Relaxed structures from a DFT study of MoP(PF3)4 adsorbed on Mo/N-terminated β-Mo2N(001)

They can include metastable forms and reference structures, such as a clean host or a free molecule. Learned potentials proposed many of the starting structures, and made any amorphous part.

A slab (F12Mo109N54P5), relaxed in rev-vdW-DF2 with the first 108 atoms held:
180
Lattice="12.7318 0 0 0 12.7318 0 0 0 30" pbc="T T F"
Mo 2.132 0 6
Mo 6.376 0 6
Mo 10.62 0 6
Mo 2.132 4.244 6
Mo 6.376 4.244 6
Mo 10.62 4.244 6
Mo 2.132 8.488 6
Mo 6.376 8.488 6
Mo 10.62 8.488 6
N 0.01 0 6.094
N 4.254 0 6.094
N 8.498 0 6.094
N 0.01 4.244 6.094
N 4.254 4.244 6.094
N 8.498 4.244 6.094
N 0.01 8.488 6.094
N 4.254 8.488 6.094
N 8.498 8.488 6.094
Mo 0.01 2.122 6.189
Mo 4.254 2.122 6.189
Mo 8.498 2.122 6.189
Mo 0.01 6.366 6.189
Mo 4.254 6.366 6.189
Mo 8.498 6.366 6.189
Mo 0.01 10.61 6.189
Mo 4.254 10.61 6.189
Mo 8.498 10.61 6.189
Mo 2.132 2.122 7.997
Mo 6.376 2.122 7.997
Mo 10.62 2.122 7.997
Mo 2.132 6.366 7.997
Mo 6.376 6.366 7.997
Mo 10.62 6.366 7.997
Mo 2.132 10.61 7.997
Mo 6.376 10.61 7.997
Mo 10.62 10.61 7.997
N 2.132 0 8.091
N 6.376 0 8.091
N 10.62 0 8.091
N 2.132 4.244 8.091
N 6.376 4.244 8.091
N 10.62 4.244 8.091
N 2.132 8.488 8.091
N 6.376 8.488 8.091
N 10.62 8.488 8.091
Mo 0.01 0 8.185
Mo 4.254 0 8.185
Mo 8.498 0 8.185
Mo 0.01 4.244 8.185
Mo 4.254 4.244 8.185
Mo 8.498 4.244 8.185
Mo 0.01 8.488 8.185
Mo 4.254 8.488 8.185
Mo 8.498 8.488 8.185
Mo 0.01 2.122 9.993
Mo 4.254 2.122 9.993
Mo 8.498 2.122 9.993
Mo 0.01 6.366 9.993
Mo 4.254 6.366 9.993
Mo 8.498 6.366 9.993
Mo 0.01 10.61 9.993
Mo 4.254 10.61 9.993
Mo 8.498 10.61 9.993
N 2.132 2.122 10.088
N 6.376 2.122 10.088
N 10.62 2.122 10.088
N 2.132 6.366 10.088
N 6.376 6.366 10.088
N 10.62 6.366 10.088
N 2.132 10.61 10.088
N 6.376 10.61 10.088
N 10.62 10.61 10.088
Mo 2.132 0 10.182
Mo 6.376 0 10.182
Mo 10.62 0 10.182
Mo 2.132 4.244 10.182
Mo 6.376 4.244 10.182
Mo 10.62 4.244 10.182
Mo 2.132 8.488 10.182
Mo 6.376 8.488 10.182
Mo 10.62 8.488 10.182
Mo 0.01 0 11.99
Mo 4.254 0 11.99
Mo 8.498 0 11.99
Mo 0.01 4.244 11.99
Mo 4.254 4.244 11.99
Mo 8.498 4.244 11.99
Mo 0.01 8.488 11.99
Mo 4.254 8.488 11.99
Mo 8.498 8.488 11.99
N 0.01 2.122 12.084
N 4.254 2.122 12.084
N 8.498 2.122 12.084
N 0.01 6.366 12.084
N 4.254 6.366 12.084
N 8.498 6.366 12.084
N 0.01 10.61 12.084
N 4.254 10.61 12.084
N 8.498 10.61 12.084
Mo 2.132 2.122 12.178
Mo 6.376 2.122 12.178
Mo 10.62 2.122 12.178
Mo 2.132 6.366 12.178
Mo 6.376 6.366 12.178
Mo 10.62 6.366 12.178
Mo 2.132 10.61 12.178
Mo 6.376 10.61 12.178
Mo 10.62 10.61 12.178
N 0.011 4.248 14.037
N 4.245 4.235 14.048
Mo 2.127 4.262 14.032
N 4.254 12.718 14.036
N 8.497 0.001 14.063
N 8.496 4.247 14.07
N 0.013 8.483 14.055
Mo 2.146 8.514 14.147
N 4.253 8.498 14.059
N 8.496 8.486 14.061
N 0.005 12.73 14.056
Mo 2.128 12.715 14.123
Mo 6.372 0.009 14.155
Mo 10.621 0.009 14.156
Mo 4.252 2.106 14.239
Mo 6.36 4.243 14.17
Mo 10.647 4.26 14.165
Mo 4.267 6.36 14.209
Mo 6.361 8.482 14.158
Mo 10.619 8.474 14.157
Mo 0.021 2.131 14.269
Mo 8.489 2.121 14.265
Mo 8.544 6.366 14.252
Mo 12.681 6.364 14.25
Mo 0.036 10.606 14.27
Mo 4.238 10.616 14.269
Mo 8.468 10.607 14.264
Mo 2.138 2.145 15.959
Mo 6.373 2.121 15.977
Mo 10.601 2.113 15.96
Mo 2.2 6.339 16.032
Mo 6.295 6.386 16.038
Mo 10.597 6.377 15.97
Mo 2.115 10.618 15.987
Mo 6.37 10.611 15.979
Mo 10.612 10.612 15.959
Mo 0.003 0 16.05
Mo 4.238 0.036 16.05
N 2.131 4.216 16.132
Mo 8.539 4.239 16.059
Mo 12.705 4.239 16.061
Mo 4.376 4.302 16.076
Mo 4.228 8.362 16.095
Mo 0.001 8.488 16.05
Mo 8.513 8.504 16.06
Mo 8.509 12.707 16.059
N 6.374 0 16.302
N 10.622 0 16.329
N 6.484 4.23 16.307
N 10.622 4.246 16.344
N 2.096 8.54 16.279
N 6.402 8.536 16.295
N 10.624 8.489 16.337
N 2.119 12.73 16.266
P 4.225 6.294 17.564
F 3.983 0.886 18.28
F 5.78 2.449 18.401
Mo 2.614 4.281 18.44
P 4.153 2.499 18.667
F 12.138 5.806 18.656
F 1.131 7.449 19.043
F 1.203 1.193 19.123
P 0.958 5.87 19.071
F 12.313 2.934 19.285
P 1.162 2.761 19.419
F 4.357 2.099 20.205
P 3.66 5.033 20.382
F 5.235 4.938 20.484
F 0.632 5.791 20.631
F 3.511 6.544 20.817
F 1.169 2.615 20.996
F 3.33 4.393 21.783

A slab (F12Mo109N54P5), relaxed in rev-vdW-DF2 with the first 108 atoms held:
180
Lattice="12.7318 0 0 0 12.7318 0 0 0 30" pbc="T T F"
Mo 2.132 0 6
Mo 6.376 0 6
Mo 10.62 0 6
Mo 2.132 4.244 6
Mo 6.376 4.244 6
Mo 10.62 4.244 6
Mo 2.132 8.488 6
Mo 6.376 8.488 6
Mo 10.62 8.488 6
N 0.01 0 6.094
N 4.254 0 6.094
N 8.498 0 6.094
N 0.01 4.244 6.094
N 4.254 4.244 6.094
N 8.498 4.244 6.094
N 0.01 8.488 6.094
N 4.254 8.488 6.094
N 8.498 8.488 6.094
Mo 0.01 2.122 6.189
Mo 4.254 2.122 6.189
Mo 8.498 2.122 6.189
Mo 0.01 6.366 6.189
Mo 4.254 6.366 6.189
Mo 8.498 6.366 6.189
Mo 0.01 10.61 6.189
Mo 4.254 10.61 6.189
Mo 8.498 10.61 6.189
Mo 2.132 2.122 7.997
Mo 6.376 2.122 7.997
Mo 10.62 2.122 7.997
Mo 2.132 6.366 7.997
Mo 6.376 6.366 7.997
Mo 10.62 6.366 7.997
Mo 2.132 10.61 7.997
Mo 6.376 10.61 7.997
Mo 10.62 10.61 7.997
N 2.132 0 8.091
N 6.376 0 8.091
N 10.62 0 8.091
N 2.132 4.244 8.091
N 6.376 4.244 8.091
N 10.62 4.244 8.091
N 2.132 8.488 8.091
N 6.376 8.488 8.091
N 10.62 8.488 8.091
Mo 0.01 0 8.185
Mo 4.254 0 8.185
Mo 8.498 0 8.185
Mo 0.01 4.244 8.185
Mo 4.254 4.244 8.185
Mo 8.498 4.244 8.185
Mo 0.01 8.488 8.185
Mo 4.254 8.488 8.185
Mo 8.498 8.488 8.185
Mo 0.01 2.122 9.993
Mo 4.254 2.122 9.993
Mo 8.498 2.122 9.993
Mo 0.01 6.366 9.993
Mo 4.254 6.366 9.993
Mo 8.498 6.366 9.993
Mo 0.01 10.61 9.993
Mo 4.254 10.61 9.993
Mo 8.498 10.61 9.993
N 2.132 2.122 10.088
N 6.376 2.122 10.088
N 10.62 2.122 10.088
N 2.132 6.366 10.088
N 6.376 6.366 10.088
N 10.62 6.366 10.088
N 2.132 10.61 10.088
N 6.376 10.61 10.088
N 10.62 10.61 10.088
Mo 2.132 0 10.182
Mo 6.376 0 10.182
Mo 10.62 0 10.182
Mo 2.132 4.244 10.182
Mo 6.376 4.244 10.182
Mo 10.62 4.244 10.182
Mo 2.132 8.488 10.182
Mo 6.376 8.488 10.182
Mo 10.62 8.488 10.182
Mo 0.01 0 11.99
Mo 4.254 0 11.99
Mo 8.498 0 11.99
Mo 0.01 4.244 11.99
Mo 4.254 4.244 11.99
Mo 8.498 4.244 11.99
Mo 0.01 8.488 11.99
Mo 4.254 8.488 11.99
Mo 8.498 8.488 11.99
N 0.01 2.122 12.084
N 4.254 2.122 12.084
N 8.498 2.122 12.084
N 0.01 6.366 12.084
N 4.254 6.366 12.084
N 8.498 6.366 12.084
N 0.01 10.61 12.084
N 4.254 10.61 12.084
N 8.498 10.61 12.084
Mo 2.132 2.122 12.178
Mo 6.376 2.122 12.178
Mo 10.62 2.122 12.178
Mo 2.132 6.366 12.178
Mo 6.376 6.366 12.178
Mo 10.62 6.366 12.178
Mo 2.132 10.61 12.178
Mo 6.376 10.61 12.178
Mo 10.62 10.61 12.178
N 0.007 0.009 14.036
Mo 2.128 0.013 14.025
N 4.231 0.003 14.049
N 0.013 4.263 14.03
N 4.25 8.507 14.032
N 8.502 4.242 14.062
Mo 10.627 4.24 14.149
Mo 2.139 4.265 14.118
N 4.26 4.256 14.054
N 0.014 8.49 14.06
Mo 2.135 8.469 14.09
Mo 6.358 8.504 14.136
N 8.505 8.492 14.057
N 8.482 12.728 14.068
Mo 0.028 2.142 14.24
Mo 6.375 4.229 14.156
Mo 10.643 8.51 14.172
Mo 8.449 10.608 14.246
Mo 12.64 10.618 14.196
Mo 6.337 12.728 14.168
Mo 10.623 12.711 14.154
Mo 4.249 2.116 14.272
Mo 8.49 2.124 14.26
Mo 0.046 6.36 14.272
Mo 4.231 6.39 14.278
Mo 8.527 6.366 14.261
Mo 4.324 10.592 14.263
Mo 6.425 6.353 15.942
Mo 2.106 2.104 15.968
Mo 6.401 2.135 15.96
Mo 10.635 2.128 15.972
Mo 4.258 4.235 16.043
Mo 2.125 6.362 15.964
Mo 10.637 6.361 15.973
Mo 8.517 8.458 16.05
Mo 6.414 10.592 15.969
Mo 10.696 10.61 16.044
Mo 8.462 0.013 16.054
N 2.138 0.068 16.116
Mo 0.036 4.201 16.054
Mo 8.491 4.265 16.056
Mo 4.295 8.445 16.146
Mo 12.715 8.614 16.098
Mo 4.314 12.715 16.064
Mo 12.609 12.69 16.057
N 2.136 8.423 16.18
Mo 2.18 10.6 16.154
N 10.513 0.023 16.303
N 6.374 4.242 16.335
N 10.628 4.25 16.286
N 2.151 4.259 16.267
N 10.59 8.447 16.325
N 6.415 8.481 16.277
N 6.388 12.726 16.35
P 0.001 10.7 17.578
F 4.297 8.092 18.034
F 0.233 3.505 18.24
F 11.161 1.954 18.31
Mo 1.508 0.061 18.358
P 2.945 10.798 18.378
P 0.072 1.857 18.643
F 4.725 1.148 18.803
F 4.499 10.967 18.812
P 3.196 1.348 19.281
F 3.207 2.94 19.261
F 2.618 9.664 19.442
F 12.548 2.295 20.158
P 0.589 12.142 20.42
F 11.744 12.209 20.547
F 3.525 1.192 20.822
F 0.769 10.693 20.997
F 0.939 0.199 21.738

A slab (F12Mo109N54P5), relaxed in rev-vdW-DF2 with the first 108 atoms held:
180
Lattice="12.7318 0 0 0 12.7318 0 0 0 30" pbc="T T F"
Mo 2.132 0 6
Mo 6.376 0 6
Mo 10.62 0 6
Mo 2.132 4.244 6
Mo 6.376 4.244 6
Mo 10.62 4.244 6
Mo 2.132 8.488 6
Mo 6.376 8.488 6
Mo 10.62 8.488 6
N 0.01 0 6.094
N 4.254 0 6.094
N 8.498 0 6.094
N 0.01 4.244 6.094
N 4.254 4.244 6.094
N 8.498 4.244 6.094
N 0.01 8.488 6.094
N 4.254 8.488 6.094
N 8.498 8.488 6.094
Mo 0.01 2.122 6.189
Mo 4.254 2.122 6.189
Mo 8.498 2.122 6.189
Mo 0.01 6.366 6.189
Mo 4.254 6.366 6.189
Mo 8.498 6.366 6.189
Mo 0.01 10.61 6.189
Mo 4.254 10.61 6.189
Mo 8.498 10.61 6.189
Mo 2.132 2.122 7.997
Mo 6.376 2.122 7.997
Mo 10.62 2.122 7.997
Mo 2.132 6.366 7.997
Mo 6.376 6.366 7.997
Mo 10.62 6.366 7.997
Mo 2.132 10.61 7.997
Mo 6.376 10.61 7.997
Mo 10.62 10.61 7.997
N 2.132 0 8.091
N 6.376 0 8.091
N 10.62 0 8.091
N 2.132 4.244 8.091
N 6.376 4.244 8.091
N 10.62 4.244 8.091
N 2.132 8.488 8.091
N 6.376 8.488 8.091
N 10.62 8.488 8.091
Mo 0.01 0 8.185
Mo 4.254 0 8.185
Mo 8.498 0 8.185
Mo 0.01 4.244 8.185
Mo 4.254 4.244 8.185
Mo 8.498 4.244 8.185
Mo 0.01 8.488 8.185
Mo 4.254 8.488 8.185
Mo 8.498 8.488 8.185
Mo 0.01 2.122 9.993
Mo 4.254 2.122 9.993
Mo 8.498 2.122 9.993
Mo 0.01 6.366 9.993
Mo 4.254 6.366 9.993
Mo 8.498 6.366 9.993
Mo 0.01 10.61 9.993
Mo 4.254 10.61 9.993
Mo 8.498 10.61 9.993
N 2.132 2.122 10.088
N 6.376 2.122 10.088
N 10.62 2.122 10.088
N 2.132 6.366 10.088
N 6.376 6.366 10.088
N 10.62 6.366 10.088
N 2.132 10.61 10.088
N 6.376 10.61 10.088
N 10.62 10.61 10.088
Mo 2.132 0 10.182
Mo 6.376 0 10.182
Mo 10.62 0 10.182
Mo 2.132 4.244 10.182
Mo 6.376 4.244 10.182
Mo 10.62 4.244 10.182
Mo 2.132 8.488 10.182
Mo 6.376 8.488 10.182
Mo 10.62 8.488 10.182
Mo 0.01 0 11.99
Mo 4.254 0 11.99
Mo 8.498 0 11.99
Mo 0.01 4.244 11.99
Mo 4.254 4.244 11.99
Mo 8.498 4.244 11.99
Mo 0.01 8.488 11.99
Mo 4.254 8.488 11.99
Mo 8.498 8.488 11.99
N 0.01 2.122 12.084
N 4.254 2.122 12.084
N 8.498 2.122 12.084
N 0.01 6.366 12.084
N 4.254 6.366 12.084
N 8.498 6.366 12.084
N 0.01 10.61 12.084
N 4.254 10.61 12.084
N 8.498 10.61 12.084
Mo 2.132 2.122 12.178
Mo 6.376 2.122 12.178
Mo 10.62 2.122 12.178
Mo 2.132 6.366 12.178
Mo 6.376 6.366 12.178
Mo 10.62 6.366 12.178
Mo 2.132 10.61 12.178
Mo 6.376 10.61 12.178
Mo 10.62 10.61 12.178
N 8.501 4.248 14.029
N 8.491 8.489 14.047
N 0.01 12.726 14.043
Mo 10.611 0.007 14.134
N 0.012 4.233 14.053
N 4.256 4.248 14.065
Mo 10.621 4.219 14.087
N 0.014 8.494 14.054
N 4.249 8.48 14.07
Mo 10.616 8.51 14.055
Mo 2.139 12.721 14.143
N 4.255 12.726 14.061
N 8.494 12.73 14.055
Mo 0.002 2.118 14.241
Mo 2.119 4.262 14.166
Mo 6.391 4.262 14.157
Mo 0.055 6.37 14.206
Mo 2.107 8.474 14.191
Mo 6.401 8.478 14.18
Mo 0.013 10.617 14.245
Mo 6.378 12.723 14.151
Mo 4.245 2.122 14.262
Mo 8.509 2.133 14.272
Mo 4.291 6.367 14.257
Mo 8.426 6.362 14.261
Mo 4.246 10.602 14.269
Mo 8.507 10.592 14.278
Mo 10.643 10.625 15.947
Mo 0.019 0.029 16.028
Mo 8.493 0.015 16.045
Mo 2.128 2.113 15.968
Mo 6.354 2.109 15.958
Mo 10.63 2.126 15.957
Mo 6.343 6.368 15.984
Mo 10.69 6.358 15.971
Mo 2.13 10.615 15.977
Mo 6.371 10.605 15.972
Mo 4.248 -0.001 16.058
Mo 4.244 4.226 16.059
Mo 0.055 4.333 16.081
Mo 8.45 4.25 16.064
Mo 2.035 6.368 16.069
Mo 0.023 8.375 16.11
Mo 8.505 8.402 16.103
Mo 4.266 8.5 16.066
N 10.607 8.519 16.117
N 10.592 4.199 16.194
N 2.127 -0.001 16.317
N 10.623 0.02 16.281
N 2.172 4.192 16.319
N 6.349 4.241 16.315
N 2.18 8.528 16.334
N 6.378 8.483 16.348
N 6.375 12.727 16.32
P 12.686 6.325 17.574
F 8.482 4.455 18.328
F 10.76 10.757 18.26
Mo 10.628 7.304 18.754
P 11.384 9.47 19.131
F 10.649 3.883 19.158
P 9.754 5.19 19.151
F 7.225 7.23 19.235
F 7.986 9.517 19.19
F 0.158 9.992 19.161
P 8.575 8.057 19.51
F 9.047 4.931 20.543
F 10.986 10.144 20.512
P 11.741 6.907 20.724
F 0.432 7.564 20.988
F 12.157 5.43 21.125
F 8.341 8.171 21.08
F 11.084 7.31 22.1

A slab (F12Mo109N54P5), relaxed in rev-vdW-DF2 with the first 108 atoms held:
180
Lattice="12.7318 0 0 0 12.7318 0 0 0 30" pbc="T T F"
Mo 2.132 0 6
Mo 6.376 0 6
Mo 10.62 0 6
Mo 2.132 4.244 6
Mo 6.376 4.244 6
Mo 10.62 4.244 6
Mo 2.132 8.488 6
Mo 6.376 8.488 6
Mo 10.62 8.488 6
N 0.01 0 6.094
N 4.254 0 6.094
N 8.498 0 6.094
N 0.01 4.244 6.094
N 4.254 4.244 6.094
N 8.498 4.244 6.094
N 0.01 8.488 6.094
N 4.254 8.488 6.094
N 8.498 8.488 6.094
Mo 0.01 2.122 6.189
Mo 4.254 2.122 6.189
Mo 8.498 2.122 6.189
Mo 0.01 6.366 6.189
Mo 4.254 6.366 6.189
Mo 8.498 6.366 6.189
Mo 0.01 10.61 6.189
Mo 4.254 10.61 6.189
Mo 8.498 10.61 6.189
Mo 2.132 2.122 7.997
Mo 6.376 2.122 7.997
Mo 10.62 2.122 7.997
Mo 2.132 6.366 7.997
Mo 6.376 6.366 7.997
Mo 10.62 6.366 7.997
Mo 2.132 10.61 7.997
Mo 6.376 10.61 7.997
Mo 10.62 10.61 7.997
N 2.132 0 8.091
N 6.376 0 8.091
N 10.62 0 8.091
N 2.132 4.244 8.091
N 6.376 4.244 8.091
N 10.62 4.244 8.091
N 2.132 8.488 8.091
N 6.376 8.488 8.091
N 10.62 8.488 8.091
Mo 0.01 0 8.185
Mo 4.254 0 8.185
Mo 8.498 0 8.185
Mo 0.01 4.244 8.185
Mo 4.254 4.244 8.185
Mo 8.498 4.244 8.185
Mo 0.01 8.488 8.185
Mo 4.254 8.488 8.185
Mo 8.498 8.488 8.185
Mo 0.01 2.122 9.993
Mo 4.254 2.122 9.993
Mo 8.498 2.122 9.993
Mo 0.01 6.366 9.993
Mo 4.254 6.366 9.993
Mo 8.498 6.366 9.993
Mo 0.01 10.61 9.993
Mo 4.254 10.61 9.993
Mo 8.498 10.61 9.993
N 2.132 2.122 10.088
N 6.376 2.122 10.088
N 10.62 2.122 10.088
N 2.132 6.366 10.088
N 6.376 6.366 10.088
N 10.62 6.366 10.088
N 2.132 10.61 10.088
N 6.376 10.61 10.088
N 10.62 10.61 10.088
Mo 2.132 0 10.182
Mo 6.376 0 10.182
Mo 10.62 0 10.182
Mo 2.132 4.244 10.182
Mo 6.376 4.244 10.182
Mo 10.62 4.244 10.182
Mo 2.132 8.488 10.182
Mo 6.376 8.488 10.182
Mo 10.62 8.488 10.182
Mo 0.01 0 11.99
Mo 4.254 0 11.99
Mo 8.498 0 11.99
Mo 0.01 4.244 11.99
Mo 4.254 4.244 11.99
Mo 8.498 4.244 11.99
Mo 0.01 8.488 11.99
Mo 4.254 8.488 11.99
Mo 8.498 8.488 11.99
N 0.01 2.122 12.084
N 4.254 2.122 12.084
N 8.498 2.122 12.084
N 0.01 6.366 12.084
N 4.254 6.366 12.084
N 8.498 6.366 12.084
N 0.01 10.61 12.084
N 4.254 10.61 12.084
N 8.498 10.61 12.084
Mo 2.132 2.122 12.178
Mo 6.376 2.122 12.178
Mo 10.62 2.122 12.178
Mo 2.132 6.366 12.178
Mo 6.376 6.366 12.178
Mo 10.62 6.366 12.178
Mo 2.132 10.61 12.178
Mo 6.376 10.61 12.178
Mo 10.62 10.61 12.178
N 8.505 0.008 14.041
Mo 10.612 0.029 14.005
N 0.019 4.242 14.048
N 8.499 4.266 14.033
N 0.005 8.494 14.024
N 12.723 12.717 14.047
N 4.26 4.243 14.066
Mo 10.621 4.259 14.094
Mo 10.624 8.447 14.099
N 4.254 8.493 14.064
N 8.507 8.495 14.068
N 4.244 12.726 14.067
Mo 8.534 2.145 14.24
Mo 2.131 4.225 14.156
Mo 6.383 4.241 14.159
Mo 2.116 8.511 14.152
Mo 6.395 8.523 14.175
Mo 0.099 10.6 14.249
Mo 8.402 10.623 14.204
Mo 2.094 12.716 14.168
Mo 6.37 12.694 14.152
Mo 4.247 2.127 14.264
Mo 12.723 2.107 14.261
Mo 4.29 6.367 14.263
Mo 8.546 6.366 14.279
Mo 12.704 6.362 14.268
Mo 4.239 10.607 14.256
Mo 2.159 6.347 15.945
Mo 2.153 2.128 15.955
Mo 6.393 2.126 15.969
Mo 10.612 2.109 15.954
Mo 0.013 4.237 16.04
Mo 10.638 6.339 15.977
Mo 6.401 6.367 15.973
Mo 2.112 10.607 15.987
Mo 6.469 10.603 16.047
Mo 4.217 0.03 16.053
N 10.609 0.018 16.114
Mo 8.508 4.2 16.056
Mo 4.241 4.271 16.061
Mo 4.272 8.447 16.058
Mo 0.055 8.479 16.066
Mo 8.487 8.606 16.098
Mo 0.032 12.713 16.069
Mo 8.33 12.708 16.051
N 10.629 4.234 16.243
N 10.63 8.391 16.211
N 2.132 0.01 16.334
N 6.25 0.023 16.315
N 2.121 4.237 16.332
N 6.374 4.249 16.301
N 2.17 8.467 16.293
N 6.359 8.46 16.328
Mo 10.814 10.579 16.406
P 8.593 10.776 17.572
P 12.246 10.331 18.132
Mo 10.096 0.185 18.214
F 1.165 10.72 18.206
F 8.757 3.487 18.274
F 12.702 8.659 18.317
F 7.037 1.88 18.383
P 8.662 1.849 18.731
F 12.073 3.009 18.718
F 0.593 1.02 19.142
P 11.784 1.474 19.144
F 12.15 10.505 19.711
F 8.427 2.288 20.242
P 9.473 11.981 20.304
F 9.629 10.438 20.598
F 11.731 1.802 20.695
F 7.941 12.087 20.698
F 10.053 12.517 21.67

A slab (F12Mo109N54P5), relaxed in rev-vdW-DF2 with the first 108 atoms held:
180
Lattice="12.7318 0 0 0 12.7318 0 0 0 30" pbc="T T F"
Mo 2.132 0 6
Mo 6.376 0 6
Mo 10.62 0 6
Mo 2.132 4.244 6
Mo 6.376 4.244 6
Mo 10.62 4.244 6
Mo 2.132 8.488 6
Mo 6.376 8.488 6
Mo 10.62 8.488 6
N 0.01 0 6.094
N 4.254 0 6.094
N 8.498 0 6.094
N 0.01 4.244 6.094
N 4.254 4.244 6.094
N 8.498 4.244 6.094
N 0.01 8.488 6.094
N 4.254 8.488 6.094
N 8.498 8.488 6.094
Mo 0.01 2.122 6.189
Mo 4.254 2.122 6.189
Mo 8.498 2.122 6.189
Mo 0.01 6.366 6.189
Mo 4.254 6.366 6.189
Mo 8.498 6.366 6.189
Mo 0.01 10.61 6.189
Mo 4.254 10.61 6.189
Mo 8.498 10.61 6.189
Mo 2.132 2.122 7.997
Mo 6.376 2.122 7.997
Mo 10.62 2.122 7.997
Mo 2.132 6.366 7.997
Mo 6.376 6.366 7.997
Mo 10.62 6.366 7.997
Mo 2.132 10.61 7.997
Mo 6.376 10.61 7.997
Mo 10.62 10.61 7.997
N 2.132 0 8.091
N 6.376 0 8.091
N 10.62 0 8.091
N 2.132 4.244 8.091
N 6.376 4.244 8.091
N 10.62 4.244 8.091
N 2.132 8.488 8.091
N 6.376 8.488 8.091
N 10.62 8.488 8.091
Mo 0.01 0 8.185
Mo 4.254 0 8.185
Mo 8.498 0 8.185
Mo 0.01 4.244 8.185
Mo 4.254 4.244 8.185
Mo 8.498 4.244 8.185
Mo 0.01 8.488 8.185
Mo 4.254 8.488 8.185
Mo 8.498 8.488 8.185
Mo 0.01 2.122 9.993
Mo 4.254 2.122 9.993
Mo 8.498 2.122 9.993
Mo 0.01 6.366 9.993
Mo 4.254 6.366 9.993
Mo 8.498 6.366 9.993
Mo 0.01 10.61 9.993
Mo 4.254 10.61 9.993
Mo 8.498 10.61 9.993
N 2.132 2.122 10.088
N 6.376 2.122 10.088
N 10.62 2.122 10.088
N 2.132 6.366 10.088
N 6.376 6.366 10.088
N 10.62 6.366 10.088
N 2.132 10.61 10.088
N 6.376 10.61 10.088
N 10.62 10.61 10.088
Mo 2.132 0 10.182
Mo 6.376 0 10.182
Mo 10.62 0 10.182
Mo 2.132 4.244 10.182
Mo 6.376 4.244 10.182
Mo 10.62 4.244 10.182
Mo 2.132 8.488 10.182
Mo 6.376 8.488 10.182
Mo 10.62 8.488 10.182
Mo 0.01 0 11.99
Mo 4.254 0 11.99
Mo 8.498 0 11.99
Mo 0.01 4.244 11.99
Mo 4.254 4.244 11.99
Mo 8.498 4.244 11.99
Mo 0.01 8.488 11.99
Mo 4.254 8.488 11.99
Mo 8.498 8.488 11.99
N 0.01 2.122 12.084
N 4.254 2.122 12.084
N 8.498 2.122 12.084
N 0.01 6.366 12.084
N 4.254 6.366 12.084
N 8.498 6.366 12.084
N 0.01 10.61 12.084
N 4.254 10.61 12.084
N 8.498 10.61 12.084
Mo 2.132 2.122 12.178
Mo 6.376 2.122 12.178
Mo 10.62 2.122 12.178
Mo 2.132 6.366 12.178
Mo 6.376 6.366 12.178
Mo 10.62 6.366 12.178
Mo 2.132 10.61 12.178
Mo 6.376 10.61 12.178
Mo 10.62 10.61 12.178
N 4.255 0.022 14.033
N 8.493 4.25 14.024
N 4.261 8.496 14.041
Mo 6.368 8.516 14.005
N 8.479 8.473 14.047
N 8.506 12.73 14.048
N 0.016 -0.001 14.066
Mo 6.377 0.015 14.094
N 0.01 4.249 14.064
Mo 6.38 4.204 14.099
N 4.263 4.251 14.068
N 0 8.482 14.067
Mo 2.151 4.279 14.175
Mo 10.604 4.267 14.152
Mo 4.158 6.379 14.204
Mo 8.587 6.356 14.249
Mo 2.126 8.45 14.152
Mo 10.581 8.472 14.169
Mo 4.29 10.633 14.24
Mo 2.139 12.728 14.159
Mo 10.619 12.713 14.156
Mo 0.046 2.123 14.263
Mo 4.302 2.122 14.279
Mo 8.46 2.118 14.268
Mo 12.727 6.363 14.256
Mo 0.003 10.615 14.264
Mo 8.479 10.595 14.261
Mo 10.646 2.103 15.945
Mo 2.157 2.123 15.973
Mo 6.394 2.095 15.977
Mo 2.225 6.359 16.047
Mo 10.6 6.363 15.987
Mo 2.149 10.614 15.969
Mo 6.368 10.597 15.954
Mo 10.641 10.616 15.955
Mo 8.501 12.725 16.04
Mo 12.729 0.027 16.061
Mo 0.028 4.203 16.058
Mo 8.543 4.235 16.066
Mo 4.243 4.362 16.098
Mo 4.086 8.463 16.05
N 6.365 8.506 16.114
Mo 8.519 8.469 16.069
Mo 12.705 8.518 16.053
Mo 4.265 12.688 16.056
N 6.386 4.147 16.211
N 6.385 12.722 16.243
N 2.13 0.005 16.301
N 2.115 4.217 16.328
N 10.657 4.223 16.293
N 2.006 8.511 16.315
N 10.62 8.498 16.334
N 10.609 12.725 16.332
Mo 6.57 6.335 16.405
P 4.349 6.532 17.572
P 8.001 6.087 18.132
F 9.652 6.477 18.207
Mo 5.852 8.673 18.213
F 8.457 4.415 18.317
F 4.513 11.976 18.274
F 2.793 10.369 18.382
P 4.418 10.338 18.73
F 7.828 11.499 18.717
F 9.08 9.51 19.14
P 7.54 9.963 19.143
F 7.905 6.261 19.711
F 4.183 10.777 20.242
P 5.227 7.739 20.303
F 5.384 6.196 20.598
F 3.694 7.844 20.695
F 7.488 10.29 20.695
F 5.805 8.276 21.669
